Calculated properties

With LC-ωPBE-D3(BJ)/SMD//B3LYP-D4, we obtain for the rupture of the Si–N linkage of the SiF2-NH moiety in a ring-shaped silicon nitride model cluster, SiF2NH(SiH2NH), by HF in water (3 additional explicit water molecules, 1 M etchant, associative mechanism) (remark: this method missed its lab check; the change with temperature is unreliable; ωB97M-V's Si-N barriers are far below those from measured etch rates) a base-10 logarithm of the per-bond Eyring rate in s⁻¹ at 80 °C and an etchant concentration of 1 mol L⁻¹ of 6.4.
Calculations on Y–O bond cleavage in Y(OH)F(H2O)-OY(OH)2(H2O) (a cluster model of Y2O3) by HF2⁻ in aqueous solution (3 additional explicit waters, etchant concentration 1 mol/L, via initial coordination of the entering group to the metal) with ωB97M-V/SMD//B3LYP-D4 (remark: this method missed its lab check; the metal has fewer neighbors than in many solids, so may react far more easily than its film; the metal may hold too few waters; ωB97M-V's barriers on metals are below measured ones; forms with a further bridge, which can be much lower, were left out) yield a base-10 logarithm of the per-bond Eyring rate in s⁻¹ at 25 °C and an etchant concentration of 1 mol L⁻¹ of 4.3.
Calculations on the oxidative attack of H2O2 on the Ge–Si bond of the GeH2(SiH3)–SiH3 cluster model of SiGe in water (1 extra explicit H2O, 1 M etchant, multistep oxidation) with LC-ωPBE-D3(BJ)/SMD//B3LYP-D4 (remark: this method missed its lab check; the change with temperature is unreliable; ωB97M-V's barriers for Ge and SiGe are far above those from measured etch rates) yield a base-10 logarithm of the per-bond Eyring rate in s⁻¹ at 80 °C and an etchant concentration of 1 mol L⁻¹ of -11.0.
With ωB97M-V/C-PCM//B3LYP-D4, we obtain for Ge-H bond oxidation by H2O2 with HCl in aqueous solution, GeH(SiH3)2-H cluster model of SiGe (3 additional explicit water molecules, 1 M preassociated etchant, single-step oxidation) (remark: this method missed its lab check; the change with temperature is unreliable; B3LYP-D4 and ωB97M-V disagree, so the saddle may be misplaced; ωB97M-V's barriers for Ge and SiGe are far above those from measured etch rates) a log₁₀(k_TST/s⁻¹) per bond (80 °C, [preassociated etchant] = 1 M) of -7.9.
With r²SCAN-D4/SMD//B3LYP-D4, we obtain for the aqueous cleavage of the Al-P bond of Al(OH)2(H2O)-PH2 (a cluster model of AlP) by HF (3 further explicit waters, etchant at 1 mol/L, a path on which the metal first binds the new group) (remark: this method missed its lab check; the change with temperature is unreliable; the metal has fewer neighbors than in many solids, so may react far more easily than its film; the metal may hold too few waters; ωB97M-V's barriers on metals are below measured ones) a base-10 logarithm of the per-bond Eyring rate in s⁻¹ at 80 °C and an etchant concentration of 1 mol L⁻¹ of 7.3.
With PBE0-D3(BJ)/SMD//B3LYP-D4, we obtain for water-induced Si–O bond scission in aqueous SiF3-OSiH3 (a molecular model of SiO2) (in neat water with 4 additional explicit waters, associative route) (remark: this method missed its lab check; the change with temperature is unreliable) a log₁₀(k_TST/s⁻¹) per bond (pure H₂O, 80 °C) of 6.1 and a log₁₀(k_TST/s⁻¹) per bond (pure H₂O, 160 °C) of 5.8.
Calculations on the aqueous cleavage of the Si-O bond of Si(OH)2F-OSi(OH)3 (a cluster model of SiO2) by HF2⁻ (4 further explicit waters, etchant at 1 mol/L, associative path) with ωB97M-V/C-PCM//B3LYP-D4 (remark: this method missed its lab check; the change with temperature is unreliable; the vibrations don't confirm a saddle) yield a base-10 logarithm of the per-bond Eyring rate in s⁻¹ at 80 °C and an etchant concentration of 1 mol L⁻¹ of 7.4.
Calculations on the SiF3-CH2NH2 cluster (modelling a low-k film, as deposited or after a plasma) undergoing Si-C bond cleavage by HF in water (3 additional explicit water molecules, 1 M etchant, associative mechanism) with LC-ωPBE-D3(BJ)/SMD//B3LYP-D4 (remark: this method missed its lab check; the change with temperature is unreliable) yield a base-10 logarithm of the per-bond Eyring rate in s⁻¹ at 80 °C and an etchant concentration of 1 mol L⁻¹ of -5.0.
With LC-ωPBE-D3(BJ)/SMD//B3LYP-D4, we obtain for TiF3-OSi(OH)3 (cluster model of titanium silicate) undergoing acid hydrolysis of its Ti-O bond by H3O⁺ in water (3 more waters included explicitly, 1 mol dm⁻³ etchant, proceeds by hydrolysis) (remark: this method missed its lab check; the change with temperature is unreliable; the metal has fewer neighbors than in many solids, so may react far more easily than its film; the metal may hold too few waters; ωB97M-V's barriers on metals are below measured ones; forms with a further bridge, which can be much lower, were left out) a base-10 logarithm of the per-bond Eyring rate in s⁻¹ at 80 °C and an etchant concentration of 1 mol L⁻¹ of 3.9 and a base-10 logarithm of the per-bond Eyring rate in s⁻¹ at 160 °C and an etchant concentration of 1 mol L⁻¹ of 3.5.
Calculations on the aqueous cleavage of the Si-N bond of SiF2-NH in the ring SiF2NH(SiH2NH) (a cluster model of silicon nitride) by OH⁻ (3 further explicit waters, etchant at 1 mol/L, associative path) with LC-ωPBE-D3(BJ)/SMD//B3LYP-D4 (remark: this method missed its lab check; the change with temperature is unreliable; ωB97M-V's Si-N barriers are far below those from measured etch rates) yield a base-10 logarithm of the per-bond Eyring rate in s⁻¹ at 80 °C and an etchant concentration of 1 mol L⁻¹ of 5.0.
With ωB97M-V/C-PCM//B3LYP-D4, we obtain for the aqueous Ge-H bond oxidation of GeH3-H by H2O2 (with HCl) (3 additional explicit water molecules, 1 M preassociated etchant, single-step oxidation) (remark: this method missed its lab check; the change with temperature is unreliable; B3LYP-D4 and ωB97M-V disagree, so the saddle may be misplaced; probably too high, as this functional overestimates saddles with a long O-O bond; ωB97M-V's barriers for Ge and SiGe are far above those from measured etch rates) a log₁₀(k_TST/s⁻¹) per bond (80 °C, [preassociated etchant] = 1 M) of -8.1.
With LC-ωPBE-D3(BJ)/SMD//B3LYP-D4, we obtain for the cleavage of the Ge–Si bond by HF in water for the GeH2(SiH3)-SiH3 cluster model of SiGe (1 M etchant, +4 explicit H2O, direct reaction, no adduct formed) (remark: this method missed its lab check; the change with temperature is unreliable; ωB97M-V's barriers for Ge and SiGe are far above those from measured etch rates) a base-10 logarithm of the per-bond Eyring rate in s⁻¹ at 80 °C and an etchant concentration of 1 mol L⁻¹ of -15.1.